Computed values

crystal, space group, functional, result
Hf6PdGe2, No. 189, r2SCAN meta-GGA, nearest neighbours (Hf–Pd) 2.66 Å; nearest neighbours (Hf–Ge) 2.83 Å
CaEu2Cu2O6, No. 15, r2SCAN meta-GGA, bulk over shear modulus 2.18; longitudinal sound speed 5.26 km/s; transverse sound speed 2.81 km/s; mean sound speed 3.14 km/s; Debye temperature 402 K; minimum lattice thermal conductivity 1.1 W/(m K)
UOs3, No. 221, r2SCAN meta-GGA, mean Bader charge (U) 1.38 e; mean Bader charge (Os) -0.46 e
Na2Ni2CoO6, No. 12, r2SCAN+U shifted to the HSE06 gap, refractive index at 589 nm (at 3° from c) 2.10; refractive index at 589 nm (nearly perpendicular to the bc plane) 2.61; refractive index at 589 nm (along b) 2.98
K4Al3Si3O12Cl, No. 218, r2SCAN meta-GGA, mean Bader charge (K) 0.87 e; mean Bader charge (Al) 2.59 e; mean Bader charge (Si) 3.34 e; mean Bader charge (O) -1.70 e; mean Bader charge (Cl) -0.86 e
V2Co3Pt, No. 65, r2SCAN meta-GGA, plasma frequency 2.81 eV; rms Fermi velocity 2.38 ×10⁵ m/s; resistivity times mean free path 15.8 ×10⁻¹⁶ Ω m²; lowest plasma frequency 2.29 eV; highest plasma frequency 3.56 eV; resistivity times mean free path along best axis 10.0 ×10⁻¹⁶ Ω m²
In2UI8, No. 12, r2SCAN+rVV10, "electrons per atom (filled shells, I 5p) 5.2; band centre from the valence band top (filled shells, I 5p) -1.76 eV"
MgZrZnAl, No. 47, r2SCAN meta-GGA, absorption of a small sphere in water (400 to 700 nm) 15 μm²/μm³; absorption of a small sphere in water (700 to 1350 nm) 6.9 μm²/μm³
LaAu4In, No. 216, r2SCAN meta-GGA, colour CIELAB (L*) 82; colour CIELAB (a*) 3; colour CIELAB (b*) 1; colour CIELAB (C*) 3
NiTa2O6, No. 150, r2SCAN+U, energy above hull 0.0 meV/atom; density 8.70 g/cm³; formation energy with spin-orbit coupling -2.790 eV/atom
IrPd3Ga4, No. 146, r2SCAN meta-GGA, "electrons per atom (filled shells, Ir 5d) 8.1; band centre from the Fermi level (filled shells, Ir 5d) -2.84 eV; electrons per atom (filled shells, Pd 4d) 9.3; band centre from the Fermi level (filled shells, Pd 4d) -3.49 eV; electrons per atom (filled shells, Ga 4s) 1.1; band centre from the Fermi level (filled shells, Ga 4s) -7.05 eV"
WMnFeGa, F-43m, r2SCAN meta-GGA, volume 13 Å³ per atom